Computed values

Calculations on Ni4YB (P6/mmm) with r2SCAN+rVV10 yield a hyperbolic bandwidth of 0.00 eV, a chroma C* of 4, a L* colour parameter of 83, an a* of 0.00, a b* of 4 and a minimum plasma energy over polarizations of 2.87 eV.